Q: What does transition-state theory on optB88-vdW//r²SCAN+rVV10 give for tricarbonyl(trimethylenemethane)ruthenium adsorbed on a full inhibitor layer of 3-hexyne (bound by hexyne → C6H9* + ½ H2; 2.8 per nm²) on bare TiN(100) surface (1.78 nm² cell) (remark: not checked against measurements; its electronic state is in doubt; with estimated vibrations)?
A: The log10 of the molecular desorption rate constant in s⁻¹ at 150 °C is 11.3 and the log10 of the molecular desorption rate constant in s⁻¹ at 250 °C is 12.9.

Q: What does transition-state theory on rev-vdW-DF2//r²SCAN+rVV10 give for tricarbonyl(trimethylenemethane)ruthenium adsorbed on a full inhibitor layer of butylphosphonic acid (bound by BuPO3H2 + OH* → PC4H10O3* + H2O; 0.7 per nm²) on SiOCH, modeled as methylated amorphous SiO2 with 2.8 Si-CH3 and 1.4 OH per nm² (1.45 nm² cell) (remark: not checked against measurements; one patch of a glass that a learned potential made; the slab may have a lower form; with estimated vibrations)?
A: The log10 of the molecular desorption rate constant in s⁻¹ at 150 °C is 12.8.